Relaxed structures from a DFT study of these cases:
- C on O's site with added F near the interface of amorphous HfO2 on amorphous InGaZnO4
- C on O's site near the interface of amorphous HfO2 on amorphous InGaZnO4

They can include metastable forms and reference structures, such as a clean host or a free molecule. Learned potentials proposed many of the starting structures, and made any amorphous part.

A periodic cell (CFGa20Hf40In20O159Zn20, charge +5), relaxed in HSE06:
261
Lattice="11 0 0 0 11 0 0 0 26.3517" pbc="T T T"
Zn 6.762 4.846 -0.001
O 7.903 1.05 0.061
O 6.06 8.441 0.161
In 1.797 9.372 0.253
O 4.469 5.689 0.406
O 5.233 0.129 0.473
O 3.45 8.257 0.734
Ga 0.881 4.437 0.764
O 10.355 5.619 0.796
In 9.48 2.206 0.886
Zn 5.272 2.066 1.061
O 0.312 7.959 1.265
O 7.69 9.761 1.555
Zn 7.011 7.583 1.672
O 7.188 5.474 1.792
In 4.862 9.594 1.801
In 1.922 1.114 1.897
In 9.754 9.576 1.896
O 0.823 10.315 1.884
Zn 7.32 0.608 2.036
O 1.879 5.544 1.967
O 0.979 3.029 2.119
Ga 9.045 5.539 2.146
In 3.775 6.533 2.132
O 3.686 2.22 2.222
O 6.737 2.453 2.341
O 8.793 7.44 2.419
O 9.351 0.82 2.573
O 9.307 3.713 2.606
Ga 0.793 6.884 2.691
Zn 2.824 3.846 2.843
O 3.257 10.515 2.779
O 5.322 7.779 2.867
Zn 6.233 4.192 2.996
O 5.851 10.911 3.302
O 4.468 4.823 3.422
O 2.225 7.772 3.529
Ga 1.711 9.76 3.57
Zn 4.279 1.024 3.695
O 10.497 5.985 3.677
Zn 8.255 2.47 3.849
In 0.069 3.907 3.86
O 10.471 9.225 3.95
O 1.308 0.723 4.08
In 10.266 0.339 4.508
In 9.131 7.568 4.578
O 1.907 4.333 4.689
Ga 6.897 10.439 4.685
In 5.87 7.359 4.816
O 7.407 8.749 4.86
O 10.151 2.485 5.021
O 6.872 3.293 4.988
O 8.237 0.659 5.133
O 7.465 6.063 5.067
O 2.277 9.588 5.348
O 3.829 1.98 5.371
Ga 2.905 7.839 5.448
In 3.824 4.251 5.482
O 4.135 6.386 5.583
O 5.972 0.126 6.133
In 2.083 0.652 6.077
Zn 5.633 2.144 6.084
Ga 7.115 4.665 6.197
O 4.686 8.557 6.335
O 0.048 10.713 6.395
Zn 0.393 8.767 6.5
O 1.645 7.242 6.621
O 9.754 7.501 6.598
O 10.811 4.62 6.71
Zn 1.576 5.363 6.654
Ga 10.562 2.826 6.774
O 5.419 4.393 6.936
Ga 7.854 0.818 6.987
Ga 4.856 10.139 7.187
Ga 9.688 5.886 7.427
O 0.979 1.873 7.525
O 2.863 4.188 7.526
Zn 4.847 7.017 7.537
O 9.249 1.993 7.74
O 8.236 4.768 7.656
O 3.233 10.82 7.701
O 6.638 1.989 7.77
O 8.623 10.379 7.782
In 10.504 0.191 8.377
O 6.65 7.31 8.428
O 0.775 9.283 8.543
Ga 4.547 4.212 8.63
O 5.862 10.191 8.713
Zn 2.074 2.865 8.768
In 7.779 8.945 8.872
O 4.183 6.042 9.034
In 7.961 3.135 9.07
O 10.472 6.132 9.118
Ga 2.434 9.937 9.146
Zn 5.546 1.211 9.288
O 4.029 2.549 9.345
Ga 0.031 7.882 9.473
O 6.178 4.226 9.808
O 3.705 8.748 9.848
In 6.454 6.221 10.142
O 9.472 8.533 10.126
O 1.895 0.256 10.234
O 9.875 0.639 10.274
Ga 3.345 6.92 10.444
Ga 5.249 9.636 10.438
O 7.055 1.757 10.455
O 1.486 7.531 10.619
O 1.486 2.857 10.673
O 9.207 3.633 10.721
Ga 9.848 5.352 10.706
O 7.034 9.368 10.892
O 4.81 0.283 10.996
Zn 0.445 1.085 11.215
In 3.273 1.579 11.152
O 8.255 6.187 11.229
In 8.13 0.297 11.403
O 5.014 7.035 11.475
O 3.112 5.347 11.582
Zn 6.584 3.075 11.75
O 0.177 5.11 11.948
Ga 1.836 4.08 12.051
In 8.583 8.228 12.129
Ga 0.924 7.893 12.306
Ga 4.604 5.63 12.63
In 9.825 3.063 12.725
O 1.162 9.701 12.697
O 3.163 2.803 12.832
O 9.026 10.126 12.786
O 5.994 4.442 12.936
O 8.002 1.963 12.982
O 10.352 7.392 13.019
O 2.579 0.315 13.058
O 0.158 1.529 13.146
Zn 7.68 5.555 13.196
C 2.271 10.104 13.193
O 7.244 7.384 13.413
F 6.168 0.102 13.499
O 1.89 7.012 13.553
O 3.074 9.312 13.802
O 1.156 3.937 13.875
O 9.296 4.681 13.888
Zn 10.34 10.75 13.949
Hf 0.242 5.746 14.103
Hf 2.101 2.009 14.43
O 4.313 5.943 14.463
Zn 4.651 10.335 14.619
Hf 7.391 1.214 14.795
Hf 3.077 7.442 15.132
Zn 6.728 7.53 15.149
O 5.926 2.562 15.369
O 0.586 10.806 15.429
O 8.904 0.15 15.455
O 3.382 0.664 15.456
Hf 5.208 4.413 15.505
O 6.998 5.422 15.527
O 4.968 8.521 15.488
O 8.755 2.64 15.672
O 3.387 3.252 15.849
O 1.698 5.974 15.765
O 10.116 6.138 15.778
O 5.986 0.052 16.043
O 0.86 2.307 16.057
Hf 8.816 4.615 16.084
Hf 10.114 1.348 16.565
Hf 4.644 1.609 16.701
O 2.385 8.282 16.831
O 7.48 7.974 16.917
Hf 0.986 9.764 17.039
Hf 0.463 6.345 17.349
O 10.652 8.217 17.278
Hf 5.988 9.377 17.278
O 10.781 4.295 17.361
Hf 1.833 3.429 17.497
O 5.303 4.554 17.46
O 8.171 4.84 17.915
O 10.302 10.721 17.86
O 5.093 7.701 18.117
O 5.958 1.701 18.22
O 9.353 2.035 18.314
O 3.475 2.385 18.299
Hf 6.635 6.224 18.299
Hf 8.962 8.765 18.309
O 2.203 10.579 18.321
O 1.976 5.274 18.466
O 7.504 10.178 18.471
O 4.862 10.267 18.692
O 1.016 2.29 18.881
Hf 3.486 8.714 19.164
Hf 5.233 3.389 19.325
Hf 9.921 3.845 19.264
O 10.531 6.112 19.262
O 8.077 7.27 19.332
O 1.611 7.949 19.624
Hf 9.775 0.561 19.743
Hf 2.543 1.008 19.797
O 5.768 5.44 19.839
Hf 6.279 0.458 19.915
O 9.971 9.242 19.969
O 6.803 2.635 20.363
O 8.6 4.761 20.441
Hf 1.363 5.922 20.356
O 4.528 1.444 20.475
O 0.561 0.316 20.674
O 2.925 10.075 20.686
O 8.144 0.204 20.847
O 9.726 2.334 20.801
O 0.389 4.222 20.78
O 4.207 7.769 20.751
O 4.092 3.963 20.856
Hf 9.25 6.594 20.986
Hf 0.754 9.257 21.16
O 2.268 2.143 21.508
O 6.012 10.044 21.539
Hf 4.65 5.843 21.698
O 0.144 7.118 21.695
Hf 7.623 3.686 21.89
O 8.044 7.868 21.938
Hf 0.388 2.421 21.971
O 2.52 6.026 21.976
O 6.518 5.323 22.32
Hf 4.172 9.334 22.349
Hf 4.137 2.458 22.404
Hf 7.935 9.83 22.421
O 2.081 8.752 22.647
O 10.171 9.641 22.585
O 8.939 5.519 22.83
O 4.025 0.328 22.902
O 6.183 2.56 22.968
O 5.082 7.477 23.144
O 4.156 4.406 23.251
O 8.751 2.937 23.406
O 0.592 0.936 23.494
Hf 1.561 7.008 23.489
O 0.435 3.521 23.624
Hf 7.302 6.78 23.615
O 8.55 0.114 24.022
O 7.269 8.814 24.13
O 3.31 2.238 24.382
Hf 10.429 10.498 24.432
Hf 9.701 4.494 24.503
O 6.159 0.356 24.575
O 0.116 6.103 24.596
O 3.981 9.345 24.567
Hf 7.288 2.072 24.654
O 2.972 6.404 24.736
Hf 4.168 0.327 24.924
O 5.975 5.931 24.92
O 0.664 8.689 24.959
Hf 1.217 2.125 25.059
Hf 3.984 4.359 25.208
O 8.602 6.417 25.212
Hf 4.621 7.465 25.318
O 5.582 3.108 25.776
O 8.237 3.664 25.753
Hf 7.297 10.055 25.804
Hf 10.242 7.348 25.924
O 10.835 0.84 25.974
O 10.766 3.346 26.02
O 9.352 9.281 25.951
O 2.409 0.447 26.146
O 2.245 3.775 26.055

A periodic cell (CFGa20Hf40In20O159Zn20, charge +3), relaxed in HSE06:
261
Lattice="11 0 0 0 11 0 0 0 26.3517" pbc="T T T"
O 7.886 1.049 0.054
O 6.053 8.43 0.132
In 1.778 9.358 0.267
O 5.24 0.11 0.437
O 4.447 5.687 0.414
O 3.429 8.236 0.73
Ga 0.882 4.45 0.757
O 10.354 5.618 0.796
In 9.461 2.204 0.883
Zn 5.263 2.046 1.042
O 0.264 7.97 1.242
O 7.668 9.754 1.538
Zn 6.993 7.549 1.635
In 1.884 1.108 1.829
O 7.182 5.442 1.761
In 4.87 9.571 1.765
In 9.725 9.574 1.903
O 0.784 10.321 1.883
Zn 7.313 0.584 2.043
O 1.865 5.559 1.992
O 0.96 3.025 2.113
Ga 9.034 5.522 2.135
O 3.653 2.192 2.168
In 3.781 6.49 2.184
O 6.721 2.408 2.354
O 8.769 7.415 2.379
O 9.322 0.836 2.601
O 9.27 3.694 2.616
O 3.248 10.551 2.639
Ga 0.74 6.9 2.674
Zn 2.791 3.798 2.835
O 5.332 7.768 2.818
Zn 6.265 4.163 2.961
O 4.479 4.671 3.349
O 5.825 10.889 3.301
O 2.053 7.89 3.511
Ga 1.796 9.8 3.55
Zn 4.243 1.011 3.657
O 10.462 5.96 3.66
Zn 8.223 2.425 3.882
In 0.04 3.881 3.851
O 10.294 9.226 3.956
O 1.288 0.655 4.111
In 10.245 0.284 4.549
In 9.068 7.535 4.558
O 1.878 4.298 4.69
Ga 6.849 10.394 4.696
In 5.812 7.317 4.809
O 7.337 8.699 4.86
O 10.124 2.462 5.035
O 6.793 3.256 5.035
O 7.432 6.015 4.977
O 3.942 6.455 5.021
O 8.194 0.609 5.172
O 2.668 9.692 5.239
O 3.808 1.987 5.344
In 3.859 4.31 5.43
Ga 2.893 7.888 5.451
Zn 5.593 1.994 6.044
O 5.883 0.004 6.143
In 2.126 0.569 6.119
Ga 7.103 4.666 6.18
O 0.105 10.577 6.418
Zn 1.564 5.372 6.541
O 4.731 8.305 6.532
O 1.613 7.264 6.566
O 9.718 7.391 6.559
Zn 0.256 8.643 6.646
Ga 10.546 2.783 6.793
O 10.855 4.569 6.856
O 5.401 4.853 6.939
Ga 7.815 0.727 7.038
Ga 4.861 9.972 7.289
O 2.914 4.232 7.433
O 0.986 1.818 7.495
Ga 9.684 5.845 7.497
O 8.257 4.684 7.606
O 9.237 1.911 7.734
O 6.597 1.974 7.725
Zn 5.139 6.906 7.757
O 8.603 10.277 7.805
O 3.218 10.675 7.775
In 10.482 0.101 8.393
Ga 4.548 4.253 8.638
O 0.762 9.2 8.636
Zn 2.072 2.924 8.652
O 6.835 7.215 8.662
O 5.879 10.191 8.761
In 7.94 3.084 9.052
O 4.133 6.035 9.137
In 7.633 9.043 9.108
O 4.009 2.548 9.235
O 10.429 6.169 9.192
Zn 5.56 1.097 9.293
Ga 2.458 9.83 9.26
Ga 0.004 7.889 9.685
O 6.176 4.214 9.764
O 3.756 8.743 10.058
O 9.8 0.636 10.245
O 9.417 8.546 10.239
O 1.821 0.126 10.343
In 6.514 6.141 10.362
O 7.065 1.737 10.458
O 1.436 2.837 10.556
Ga 3.352 6.914 10.558
O 9.136 3.654 10.683
Ga 9.802 5.357 10.747
O 1.497 7.551 10.78
O 4.804 0.415 11.005
In 3.189 1.569 11.002
O 6.956 9.414 11.125
Zn 0.357 1.09 11.188
Ga 5.054 9.634 11.196
O 8.284 6.178 11.444
In 8.093 0.295 11.512
O 3.078 5.2 11.582
O 5.026 6.881 11.644
Zn 6.603 3.031 11.778
Ga 1.768 3.967 12.039
O 0.111 4.98 11.97
In 8.724 8.207 12.261
Ga 1.174 8.106 12.516
In 9.77 3.179 12.72
Ga 4.485 5.445 12.711
O 9.272 10.135 12.701
O 2.966 2.524 12.798
O 5.979 4.391 12.941
O 4.463 9.273 12.914
O 8.03 2.025 13.021
O 10.554 7.427 13.042
O 0.059 1.599 13.095
O 1.891 10.846 13.252
F 6.506 0.105 13.415
Zn 7.592 5.631 13.54
O 2.054 6.879 13.588
C 1.793 9.665 13.576
O 7.418 7.517 13.671
Zn 5.723 8.133 13.761
O 1.195 3.914 13.877
O 9.36 4.764 13.956
Hf 0.313 5.744 14.116
Zn 10.191 10.902 14.064
Hf 1.838 1.86 14.4
Zn 4.491 10.436 14.443
O 4.381 5.956 14.513
O 2.038 9.244 14.802
Hf 7.377 1.27 14.858
O 3.331 0.72 15.301
Hf 3.024 7.361 15.305
O 5.886 2.544 15.399
O 0.484 0.159 15.466
O 7.093 5.221 15.492
O 4.741 8.58 15.507
O 8.86 0.191 15.56
Hf 5.256 4.426 15.582
O 8.788 2.694 15.697
O 10.241 6.199 15.813
O 5.905 0.025 15.922
O 1.748 5.832 15.862
O 3.459 3.303 15.968
O 0.841 2.48 16.071
Hf 8.925 4.669 16.13
Hf 10.134 1.442 16.629
Hf 4.579 1.579 16.672
Hf 1.025 9.806 16.886
O 7.482 7.933 17.041
O 2.269 8.056 17.122
Hf 5.988 9.276 17.129
O 10.655 8.319 17.24
O 10.82 4.359 17.439
Hf 0.548 6.474 17.418
Hf 1.88 3.53 17.482
O 5.377 4.632 17.519
O 8.221 4.897 17.949
O 10.403 10.777 17.856
O 5.056 7.674 18.06
O 5.942 1.714 18.162
O 2.242 10.582 18.185
O 3.471 2.387 18.31
Hf 6.687 6.278 18.297
Hf 8.932 8.787 18.283
O 9.321 2.067 18.369
O 7.515 10.226 18.396
O 2.033 5.325 18.547
O 4.89 10.215 18.602
O 1.023 2.322 18.851
Hf 3.466 8.688 19.082
Hf 5.259 3.411 19.302
Hf 9.952 3.862 19.279
O 10.56 6.168 19.295
O 8.106 7.307 19.401
Hf 9.777 0.553 19.736
Hf 2.538 1.021 19.747
O 1.588 7.959 19.703
Hf 6.27 0.419 19.815
O 5.793 5.475 19.865
O 9.966 9.289 19.971
O 6.814 2.657 20.331
O 4.539 1.424 20.438
Hf 1.376 5.94 20.397
O 8.637 4.775 20.472
O 2.919 10.08 20.615
O 0.578 0.334 20.655
O 4.192 7.766 20.711
O 8.116 0.205 20.814
O 9.74 2.321 20.827
O 4.111 3.96 20.841
O 0.4 4.231 20.807
Hf 9.263 6.616 20.999
Hf 0.758 9.275 21.137
O 2.285 2.141 21.472
O 6.002 10.023 21.495
Hf 4.664 5.848 21.669
O 0.141 7.132 21.752
Hf 7.618 3.688 21.869
Hf 0.406 2.417 21.954
O 2.535 6.045 22.009
O 8.043 7.878 21.961
O 6.52 5.318 22.335
Hf 4.169 9.321 22.289
Hf 4.147 2.448 22.371
Hf 7.918 9.845 22.396
O 2.082 8.782 22.637
O 10.147 9.666 22.586
O 4.016 0.316 22.872
O 8.932 5.542 22.858
O 6.186 2.549 22.951
O 5.08 7.477 23.121
O 4.157 4.39 23.238
O 8.745 2.947 23.395
O 0.591 0.936 23.488
Hf 1.546 7.044 23.491
O 0.427 3.517 23.622
Hf 7.285 6.788 23.614
O 8.534 0.145 24.008
O 7.253 8.833 24.117
O 3.299 2.23 24.362
Hf 10.41 10.507 24.42
O 6.144 0.36 24.546
Hf 9.696 4.493 24.492
O 3.973 9.332 24.548
Hf 7.293 2.06 24.629
O 0.103 6.111 24.599
O 2.954 6.395 24.735
Hf 4.151 0.31 24.888
O 5.942 5.925 24.912
Hf 1.208 2.132 25.045
O 0.65 8.695 24.951
Hf 3.982 4.36 25.192
O 8.566 6.421 25.235
Hf 4.591 7.459 25.316
O 8.237 3.653 25.745
O 5.577 3.107 25.77
Hf 7.272 10.061 25.787
Hf 10.212 7.355 25.912
O 9.332 9.294 25.928
O 10.82 0.857 25.974
O 10.763 3.352 26.025
O 2.386 0.429 26.107
O 2.244 3.771 26.056
Zn 6.753 4.833 26.32

A periodic cell (CFGa20Hf40In20O159Zn20, charge +3), relaxed in HSE06:
261
Lattice="11 0 0 0 11 0 0 0 26.3517" pbc="T T T"
O 7.872 1.048 0.048
O 6.046 8.43 0.135
In 1.77 9.358 0.264
O 5.231 0.108 0.439
O 4.428 5.69 0.431
O 3.419 8.238 0.747
Ga 0.886 4.45 0.763
O 10.369 5.631 0.819
In 9.443 2.213 0.875
Zn 5.268 2.046 1.031
O 0.255 7.988 1.236
O 7.665 9.761 1.541
Zn 6.993 7.551 1.638
In 1.89 1.118 1.816
O 7.185 5.445 1.753
In 4.869 9.573 1.772
In 9.723 9.588 1.904
O 0.783 10.336 1.882
O 1.866 5.559 2.011
Zn 7.311 0.587 2.051
O 0.971 3.034 2.123
Ga 9.034 5.529 2.143
O 3.658 2.201 2.156
In 3.787 6.485 2.22
O 6.726 2.413 2.345
O 8.773 7.423 2.375
O 9.314 0.863 2.614
O 9.279 3.706 2.618
O 3.255 10.567 2.639
Ga 0.727 6.906 2.659
O 5.341 7.777 2.821
Zn 2.799 3.795 2.858
Zn 6.278 4.165 2.957
O 5.836 10.897 3.329
O 4.494 4.654 3.365
O 2.013 7.912 3.513
Ga 1.8 9.816 3.545
Zn 4.262 1.033 3.641
O 10.463 5.972 3.672
Zn 8.243 2.436 3.879
In 0.057 3.903 3.854
O 10.273 9.256 3.959
O 1.296 0.673 4.101
In 10.259 0.304 4.565
In 9.07 7.55 4.555
O 1.895 4.283 4.732
Ga 6.873 10.397 4.714
In 5.8 7.325 4.824
O 7.429 6.023 4.934
O 3.907 6.485 4.938
O 7.338 8.697 4.877
O 10.136 2.496 5.048
O 6.81 3.249 5.043
O 8.219 0.607 5.202
O 2.683 9.697 5.232
O 3.843 2.004 5.337
In 3.885 4.338 5.445
Ga 2.85 7.887 5.426
Zn 5.62 1.968 6.042
In 2.152 0.608 6.081
Ga 7.115 4.69 6.152
O 5.945 10.968 6.203
O 0.134 10.618 6.439
Zn 1.611 5.381 6.608
O 1.602 7.278 6.581
O 9.696 7.438 6.569
O 4.758 8.257 6.562
Zn 0.245 8.676 6.697
Ga 10.568 2.834 6.8
O 10.898 4.611 6.918
O 5.42 4.924 6.917
Ga 7.863 0.721 7.065
Ga 4.883 9.929 7.292
O 1.02 1.873 7.476
O 2.974 4.256 7.503
O 8.304 4.696 7.543
Ga 9.708 5.892 7.508
O 6.601 1.939 7.732
O 9.265 1.946 7.748
O 3.297 10.78 7.698
Zn 5.238 6.952 7.865
O 8.668 10.322 7.902
In 10.567 0.19 8.446
Zn 2.173 2.819 8.688
Ga 4.587 4.314 8.665
O 0.751 9.243 8.66
O 5.899 10.042 8.817
O 6.878 7.187 8.856
In 7.939 3.132 8.999
In 7.832 8.947 9.139
O 10.386 6.258 9.22
Ga 2.433 9.986 9.154
Zn 5.546 1.12 9.293
O 4.062 2.603 9.335
O 4.274 6.089 9.314
O 6.244 4.271 9.662
Ga 0.099 7.934 9.81
O 3.656 8.775 9.761
O 1.827 0.424 10.061
O 9.886 0.754 10.302
O 7.066 1.746 10.405
O 9.531 8.613 10.379
In 6.297 6.145 10.594
Ga 5.218 9.506 10.619
O 1.544 2.925 10.664
Ga 9.618 5.498 10.738
Ga 3.334 7.081 10.652
O 8.999 3.76 10.756
O 4.713 0.251 10.894
O 1.52 7.654 10.942
O 7.075 9.509 11.091
In 3.296 1.655 11.152
Zn 0.451 1.147 11.27
In 8.147 0.355 11.458
O 3.118 5.341 11.529
O 8.192 6.337 11.505
O 4.99 7.599 11.596
Zn 6.749 3.156 11.653
Ga 1.586 4.349 11.8
O 10.99 5.238 11.918
In 8.699 8.331 12.381
O 5.99 4.708 12.455
O 2.098 0.293 12.805
In 9.717 3.214 12.751
Ga 1.219 8.375 12.758
C 2.373 10.043 12.797
O 9.225 10.277 12.801
O 3.543 2.864 12.917
Ga 4.162 4.664 12.87
O 3.559 9.652 12.939
O 7.952 2.069 13.002
O 0.098 1.755 13.14
O 10.576 7.66 13.205
F 6.289 0.153 13.454
Zn 7.585 5.745 13.521
O 2.06 6.925 13.555
Zn 5.449 7.729 13.565
O 1.353 4.073 13.652
O 7.298 7.627 13.701
O 9.371 4.831 13.936
Hf 0.303 5.877 14.105
Zn 10.341 10.943 14.074
Hf 1.98 2.102 14.377
O 4.334 5.771 14.411
Zn 4.558 10.442 14.473
Hf 7.372 1.276 14.841
O 1.695 8.912 15.072
O 3.324 0.755 15.231
O 4.728 8.549 15.246
O 5.859 2.558 15.42
O 7.06 5.15 15.378
Hf 2.929 7.409 15.361
O 0.556 0.229 15.492
O 8.874 0.237 15.532
O 8.798 2.71 15.655
Hf 5.234 4.44 15.678
O 1.682 5.804 15.838
O 10.207 6.205 15.825
O 0.81 2.63 15.913
O 3.384 3.268 15.907
O 5.896 0.016 15.951
Hf 8.908 4.674 16.108
Hf 10.169 1.456 16.61
Hf 4.55 1.547 16.668
Hf 1.032 9.721 16.812
O 7.503 7.905 17.035
Hf 6.022 9.253 17.098
O 2.321 7.914 17.301
O 10.659 8.273 17.285
Hf 0.53 6.438 17.431
Hf 1.831 3.505 17.461
O 10.765 4.33 17.453
O 5.318 4.656 17.578
O 10.328 10.745 17.81
O 8.151 4.911 17.908
O 5.058 7.659 17.975
O 2.291 10.508 18.139
O 5.913 1.704 18.155
O 9.278 2.064 18.341
O 3.446 2.388 18.287
Hf 8.947 8.788 18.269
Hf 6.676 6.299 18.362
O 7.48 10.195 18.351
O 1.994 5.262 18.556
O 4.904 10.167 18.586
O 0.971 2.163 18.676
Hf 3.437 8.658 19.05
Hf 5.224 3.384 19.319
Hf 9.88 3.847 19.281
O 10.53 6.143 19.312
O 8.09 7.325 19.42
Hf 9.771 0.538 19.687
Hf 2.515 0.956 19.7
Hf 6.247 0.384 19.791
O 1.574 7.922 19.768
O 5.777 5.465 19.905
O 9.959 9.274 19.97
O 6.792 2.65 20.33
O 4.516 1.402 20.412
Hf 1.349 5.908 20.405
O 8.586 4.778 20.469
O 0.567 0.315 20.629
O 2.898 10.059 20.602
O 4.19 7.743 20.698
O 8.104 0.171 20.766
O 9.726 2.293 20.8
O 0.383 4.168 20.757
O 4.082 3.945 20.851
Hf 9.243 6.614 21.012
Hf 0.743 9.257 21.136
O 2.257 2.119 21.415
O 5.985 10.017 21.488
Hf 4.636 5.842 21.683
O 0.115 7.098 21.775
Hf 0.386 2.376 21.935
Hf 7.567 3.69 21.875
O 2.509 6.021 22.017
O 8.02 7.874 21.969
Hf 4.151 9.301 22.275
Hf 4.108 2.427 22.36
O 6.489 5.315 22.365
Hf 7.904 9.845 22.384
O 2.07 8.767 22.639
O 10.126 9.652 22.587
O 3.994 0.299 22.863
O 6.149 2.535 22.945
O 8.908 5.539 22.858
O 5.055 7.475 23.128
O 4.13 4.374 23.244
O 8.711 2.944 23.379
O 0.585 0.915 23.481
Hf 1.529 7.033 23.495
O 0.399 3.494 23.602
Hf 7.263 6.792 23.625
O 8.518 0.148 23.995
O 7.237 8.837 24.115
O 3.271 2.212 24.348
Hf 10.391 10.498 24.416
O 6.125 0.353 24.544
Hf 9.684 4.481 24.476
Hf 7.271 2.052 24.621
O 0.085 6.098 24.604
O 3.946 9.325 24.56
O 2.938 6.387 24.744
Hf 4.133 0.3 24.88
O 5.918 5.926 24.924
Hf 1.19 2.13 25.035
O 0.635 8.687 24.951
Hf 3.974 4.364 25.198
O 8.55 6.415 25.243
Hf 4.567 7.459 25.335
O 8.232 3.644 25.738
O 5.569 3.106 25.76
Hf 7.258 10.06 25.787
Hf 10.199 7.351 25.914
O 9.317 9.293 25.924
O 10.798 0.862 25.962
O 10.758 3.363 26.026
O 2.37 0.428 26.104
O 2.237 3.761 26.053
Zn 6.756 4.836 26.314
